Simulation summary

Compound	Symmetry	Case	Method	Remark	Result
the reaction Rh(C2H4)2(Cp)* → Rh(cyclo[CCHCHCHCH])(C2H4)2* + H* on Rh(211) precovered with 7.9 NH per nm²	-	1.78 nm² cell	harmonic transition-state theory on r2SCAN+rVV10//rev-vdW-DF2	the same calculation in rev-vdW-DF2 missed its lab check on clean surfaces' barriers; the slab's lower magnetic state isn't used; may be too fast, as any rise to the separated fragments isn't counted	log10 of the forward rate constant in s⁻¹ at 200 °C 4.4; log10 of the forward rate constant in s⁻¹ at 300 °C 5.8; log10 of the forward rate constant in s⁻¹ at 400 °C 6.7; log10 of the reactive sticking coefficient at 300 °C, neglecting site blocking by the layer -3.1
amorphous multicomponent oxide with In, Ga and Zn cations in a mole ratio of 4:1:1	-	O atom (bonded to 4 In; 3.66 Å from the defect) at an O vacancy holding one H (charge -1; as H on metal; the missing O was bonded to 4 In; nearest metals In at 1.9 Å, In at 1.9 Å, In at 2.2 Å, In at 2.7 Å and In at 3.9 Å)	HSE06 on r2SCAN geometries	such values missed their lab check; a learned potential made the glass; it may ionize in a larger cell; metals trap two of the electrons, and in HSE06 such forms are almost never as stable as charge +1; the sign means little, as η is near 1	¹⁷O NMR quadrupolar coupling parameter C_Q 1.87 MHz
the aqueous cleavage of the Si-C bond of Si(OH)2F-CH3 (a cluster model of a low-k organosilicate) by H3PO4	-	3 further explicit waters, etchant at 1 mol/L, associative path	PBE0-D3(BJ)/SMD//B3LYP-D4	this method missed its lab check	Gibbs free energy of the reactant complex relative to the separated reactants at 25 °C 9.5 kJ/mol; activation free energy from the separated reactants to the first transition state (Si–O bond formation) at 25 °C 46.5 kJ/mol; ΔG(INT) vs. separated reactants (adduct, 25 °C) 36.9 kJ/mol; second transition-state free energy at 25 °C for silicon–carbon bond cleavage with 2 hydrogen transfers, referenced to infinitely separated reactants 159.0 kJ/mol; ΔG of the product complex vs. separated reactants (25 °C) -63.6 kJ/mol
initially bare amorphous InGaZnO4, then modified (O replaced by 2 Cl: 0.9 per nm²)	-	recoil ejection of ZnCl from the surface, kick along the outward normal to the group ZnCl as a whole with ligands that it shared with its neighbours, which has 2 Zn-O, 1 Zn-Cl and 1 Cl-Zn bonds to the surface and whose Zn lies 1.37 Å below the highest atom, 1.16 nm² cell at 0 K	r2SCAN	a learned potential made the glass	mean length of its Zn-O bonds to the surface before the kick 1.92 Å; Zn–Cl distance (bond to the surface, before recoil) 2.50 Å; Cl–Zn distance (bond to the surface, before recoil) 2.30 Å; d_Zn–Cl (intragroup, before kick) 2.27 Å; net charge of the group from Bader analysis before the impulse 0.67 e; initial Bader charge of the Zn recoil atom 1.25 e
alpha-Al2O3	R-3c, No. 167	nearest-neighbor Ga_Al–C_O pair, charge -1, spin 1/2, about C1 symmetry, nucleus: Al with 5 O at 1.87 to 2.08 Å and 1 C at 1.97 Å, 1.97 Å from the atom with the most spin	HSE06	-	²⁷Al nuclear quadrupole coupling constant (NQCC) -10.3 MHz; η 0.13; net spin within the atom's Voronoi cell 0.040 electrons; s-projected spin magnetization within the atom's PAW sphere 0.009 electrons; l = 1 component of the spin population in the atom's PAW sphere 0.014 electrons; d contribution to the site's PAW-sphere spin magnetisation 0.008 electrons
cluster of 4 Mo atoms on the bare monoclinic WO3(001) surface	-	lowest-energy 2D structure, lying flat	r2SCAN+rVV10	an atom lies within the surface	shortest Mo-Mo internuclear distance in the cluster 2.39 Å; distance to the nearest surface O atom 1.96 Å; Bader charge transfer from the cluster to the support (positive when the cluster loses electrons) 4.34 e; total Hirshfeld spin moment of the cluster 0.1 μB; cluster–substrate binding energy excluding the relaxation of the detached cluster (positive = bound) 10.53 eV
thermal atomic layer deposition of Mo on Mo(110) using Mo(C6H6)2, O3 and H2, pulsed in that order	-	doses: 10 Pa for 2 s then 100 Pa for 10 s then 100 Pa for 10 s, with 5 s purges	a mean-field microkinetic model on RPBE//rev-vdW-DF2 (worse than guessing on published processes)	this model missed its lab check; the model has no sink for the precursor's carbon, so any that stays limits growth; no sign that the precursor is stable; saturation is unsure, as dense layers rebuild the surface; the window has gaps	ALD process window, max. temperature (50–400 °C scanned) 275 °C
α-cristobalite SiO2(101) with 4.9 single silanols per nm²	-	gain peak (mostly the antisymmetric C-H stretch of CH3 bonded to N) in the infrared difference spectrum (after less before, reacting groups only, field normal to the surface, 20 cm-1 line width) of the step Mg-O-H* + Hf(NMe2)4 → Mg-O-Hf(NMe2)3* + HNMe2 (earlier: MgCp2 binds at O-H and loses Cp as CpH, then H2O replaces the grafted group's Cp with OH, releasing CpH), 1.6 nm² cell	r2SCAN+rVV10	not checked against measurements; other bonds also changed, which the equation doesn't show; the product may have lower forms	increase in infrared intensity per cell (equivalent single line of the same height) 54 km/mol
yttrium substituting for tungsten next to one hydrogen adatom in free-standing monolayer 2H-WS2	-	-	HSE06	the same atoms are lower as another defect; such values missed their lab check	(-/0) thermodynamic transition level above the valence band edge 0.99 eV; (-/0) thermodynamic transition level below the conduction band edge 1.38 eV; defect level ε(0/-1) with respect to the vacuum level -5.13 eV; (2-/-) thermodynamic transition level above the valence band edge 2.07 eV; (2-/-) thermodynamic transition level below the conduction band edge 0.29 eV; defect level ε(-1/-2) with respect to the vacuum level -4.04 eV
diamond(111), with one H on each top C atom	-	etch step (*C)3CH + HF(g) → (*C)3CF + H2(g) (HF replacing H), 0.88 nm² cell	r2SCAN+rVV10	-	zero-point energy term ΔZPE in the reaction barrier from the adsorbed state -0.23 eV; ZPE correction to the transition-state energy relative to the separated reactants -0.22 eV; zero-point energy term in the adsorption energy of the pre-reaction complex 0.01 eV; vibrational zero-point energy of the separated products relative to that of the separated reactants -0.22 eV
amorphous In-Zn oxide (In:Zn = 1:2)	-	O atom (bonded to 1 In and 3 Zn; 2.85 Å from the defect) at interstitial H (charge +1; as a hydroxyl; nearest metals Zn at 2.4 Å, Zn at 2.4 Å, Zn at 2.5 Å, Zn at 2.6 Å and In at 2.8 Å)	r2SCAN	not checked against measurements; a learned potential made the glass; without the cell's charged background, about 0.2 eV higher per unit of positive charge; with the core hole its sign may differ	O 1s binding energy shift in the initial-state approximation, relative to the O mean in the pristine film -0.07 eV; ΔEB(O 1s, initial state) with respect to the same site in the defect-free cell 0.26 eV
4H-SiC	-	nearest-neighbor Si_C–F_C pair, 4H polytype, charge -1, on the C site with 4 Si at 1.89 Å, atom: F with 1 Si at 1.60 Å, part of the defect	r2SCAN ΔSCF	such values missed their lab check, which had only other elements	ΔEB(F 1s) relative to F_C (q = +1) -2.02 eV; initial-state term of ΔEB(F 1s) (reference: F on the C site, defect charge +1) -2.10 eV; final-state contribution to the F 1s core-level shift relative to F on the C site in charge state +1 0.08 eV